DFT results

At the RPBE level, the point defect In(W) in tungsten in Im3̄m (remark: the same calculation in PBEsol missed its lab check) shows an elastic dipole P, with P_ij = P δ_ij (positive for expansion of the host) of 7.1 eV. At the RPBE on rescaled r2SCAN geometries level, an unsupported Ø 0.43 nm nanowire with [111] axial orientation, made of ruthenium monosilicide in Pm3̄m (6 atoms per unit cell, composition Ru₃Si₃) shows a largest atomic moment, m_max of 0.52 μ_B, an algebraically smallest magnetic moment on any atom (largest moment defined as positive) of -0.03 μ_B and a net magnetic moment per 6-atom cell (sum of atomic moments) of 1.47 μ_B.